Calculations on a Cl atom (in Cl4Mo; bonded to Mo) of reacted MoCl5 (split into Cl4Mo (on Ir and O) and Cl (on Ir)) on Ir(111)-(2×2)-O (θ = 1/4, fcc sites) (adsorbed at a surface density of 0.98 × 10¹⁴ per cm²) with r²SCAN on r²SCAN+rVV10 geometries (remark: other products may be lower) yield a Bader charge of Cl (ground state) of -0.46 e, a Bader charge of Cl (with the core hole, counting its charge) of 0.05 e and an adsorbate's gain of Bader electrons with the core hole (which overstates the charge transfer) of 0.89.

With r²SCAN on r²SCAN+rVV10 geometries, we obtain for a Cl atom (in Cl4Si2; bonded to Si, and to Al of the surface; one of 2 alike) of reacted Si2Cl6 (split into Cl4Si2 (on Al and N) and 2 × Cl (on Al)) on clean (10-10) surface of AlN (adsorbed at a surface density of 1.08 × 10¹⁴ per cm²) (remark: other products may be lower) a Bader charge of Cl (ground state) of -0.79 e, a Bader charge of Cl (with the core hole, counting its charge) of -0.08 e, an adsorbate's gain of Bader electrons with the core hole (which overstates the charge transfer) of 0.20 and a range of the initial-state Cl 2p3/2 shifts over the like atoms (highest less lowest) of 0.09 eV.

With r2SCAN meta-GGA, we obtain for diffusion of interstitial chlorine in Al2Pt (Fm-3m, #225) (kick-out geometry at rest (Cl replaces Pt, which is ejected), at the highest saddle point of 3D diffusion, nearest neighbours 2 Al + 2 Pt, Al host atoms relaxed off their sites) a Bader charge of Cl of -0.86 e and a Bader volume of Cl of 19.0 Å³.

Calculations on a Cl atom (bonded to Si; one of 3 alike) of intact adsorbed Si2Cl6 on clean m-HfO2(-111) (adsorbed at a surface density of 0.76 × 10¹⁴ per cm²) with r²SCAN on r²SCAN+rVV10 geometries (remark: at best metastable, as a reacted form is lower) yield a Bader charge of Cl (ground state) of -0.72 e, a Bader charge of Cl (with the core hole, counting its charge) of 0.03 e, an adsorbate's gain of Bader electrons with the core hole (which overstates the charge transfer) of 0.16 and a range of the initial-state Cl 2p3/2 shifts over the like atoms (highest less lowest) of 0.25 eV.

With r²SCAN on r²SCAN+rVV10 geometries, we obtain for a Cl atom (bonded to Ge) of intact adsorbed GeCl4 on bare Pnma-NiSi(010) (shortest cell edge along b) (adsorbed at a surface density of 0.89 × 10¹⁴ per cm²) (remark: the thin slab distorts; the surface is metastable, as it has a lower form; partly dissociated, with a bond stretched by over 18%; at best metastable, as a reacted form is lower; a charge-transfer final state, so the main line may lie higher) a Bader charge of Cl (with the core hole, counting its charge) of 0.06 e and an adsorbate's gain of Bader electrons with the core hole (which overstates the charge transfer) of 0.68.

Calculations on a Cl atom (bonded to 3 Cu of the surface) of the adsorbed product of the step WCl5 → WCl4* + Cl* on adsorbate-free Cu(111) (adsorbed at a surface density of 1.14 × 10¹⁴ per cm²) with r²SCAN on r²SCAN+rVV10 geometries (remark: may be in another magnetic state; the product may have lower forms) yield a Bader charge of Cl (ground state) of -0.53 e, a Bader charge of Cl (with the core hole, counting its charge) of -0.01 e and an adsorbate's gain of Bader electrons with the core hole (which overstates the charge transfer) of 0.66.

With r2SCAN meta-GGA, we obtain for Cl_{Se}-Mo_{W} in 2H-Se2W (2H polytype, at the measured lattice, charge +1, atom: Cl with 1 Mo at 2.47 Å and 2 W at 2.47 Å, part of the defect) a Bader charge of Cl (ground state) of -0.55 e.

With r²SCAN on r²SCAN+rVV10 geometries, we obtain for a Cl atom (in Cl2Sn; bonded to Sn, and to Ti of the surface; one of 2 alike) of reacted SnCl4 (split into Cl2Sn (on Si and Ti) and 2 × Cl (on Ti)) on clean C54 TiSi2(001) surface (adsorbed at a surface density of 0.64 × 10¹⁴ per cm²) (remark: the thin slab distorts; the surface is metastable, as it has a lower form; other products may be lower) a Bader charge of Cl (ground state) of -0.66 e, a Bader charge of Cl (with the core hole, counting its charge) of -0.05 e and an adsorbate's gain of Bader electrons with the core hole (which overstates the charge transfer) of 0.57.

Calculations on a Cl atom (in Cl4W; bonded to W, and to 2 Mo of the surface) of reacted WCl5 (split into Cl4W (on Mo and O) and Cl (on Mo)) on p(2×1)-O/Mo(110) (0.5 ML, threefold hollow) (adsorbed at a surface density of 0.89 × 10¹⁴ per cm²) with r²SCAN on r²SCAN+rVV10 geometries (remark: other products may be lower) yield a Bader charge of Cl (ground state) of -0.56 e, a Bader charge of Cl (with the core hole, counting its charge) of -0.04 e and an adsorbate's gain of Bader electrons with the core hole (which overstates the charge transfer) of 0.63.

With r²SCAN on r²SCAN+rVV10 geometries, we obtain for a Cl atom (bonded to Ti of the surface) of the adsorbed product of the step AlCl3 → AlCl2* + Cl* on clean (100) surface of TiN (adsorbed at a surface density of 0.86 × 10¹⁴ per cm²) (remark: the product may have lower forms) a Bader charge of Cl (ground state) of -0.67 e, a Bader charge of Cl (with the core hole, counting its charge) of -0.01 e and an adsorbate's gain of Bader electrons with the core hole (which overstates the charge transfer) of 0.46.

Calculations on a Cl atom (bonded to Si of the surface) of reacted BCl3 (split into BCl2 (on C and Si) and Cl (on Si)) on bare 4H-SiC(11-20) (adsorbed at a surface density of 0.93 × 10¹⁴ per cm²) with r²SCAN on r²SCAN+rVV10 geometries (remark: other products may be lower) yield a Bader charge of Cl (ground state) of -0.78 e, a Bader charge of Cl (with the core hole, counting its charge) of -0.02 e and an adsorbate's gain of Bader electrons with the core hole (which overstates the charge transfer) of 0.21.

With r²SCAN on r²SCAN+rVV10 geometries, we obtain for a Cl atom (bonded to Hf; Cl-Hf 2.34 Å; one of 2 alike) of intact adsorbed HfCl4 on OSiMe3- and OH-terminated amorphous SiO2 (2.1 and 2.1 per nm², respectively) (adsorbed at a surface density of 0.69 × 10¹⁴ per cm²) (remark: one small patch, and a learned potential made the glass; the surface is metastable, as it has a lower form) a Bader charge of Cl (ground state) of -0.62 e, a Bader charge of Cl (with the core hole, counting its charge) of 0.08 e and an adsorbate's gain of Bader electrons with the core hole (which overstates the charge transfer) of 0.11.